Within r²SCAN, the 60 In atoms in amorphous In-Zn oxide (In:Zn = 5:1) (defect-free, quenched sample 6) (remark: not checked against measurements; a learned potential made the glass) is found to have a standard deviation of per-atom In 1s binding-energy shifts in the initial-state approximation of 0.27 eV, a minimum initial-state ΔBE(In 1s) referenced to the average BE of -0.64 eV and a largest positive deviation of the initial-state In 1s core-electron binding energy (CEBE) from its mean over the atoms of 0.68 eV. The 12 In atoms in amorphous indium gallium zinc oxide with an atomic ratio of In:Ga:Zn = 1:4:1 (defect-free, melt-quenched sample 5) was studied in r²SCAN (remark: not checked against measurements; a learned potential made the glass), where its standard deviation of per-atom In 1s binding-energy shifts in the initial-state approximation equals 0.36 eV, its minimum initial-state ΔBE(In 1s) referenced to the average BE equals -0.55 eV and its largest positive deviation of the initial-state In 1s core-electron binding energy (CEBE) from its mean over the atoms equals 0.52 eV.